Calculated properties

TM run on Co5Ni2Pt2Ru (P4mm) finished: total magnetic moment per atom = 1.19 μ_B/atom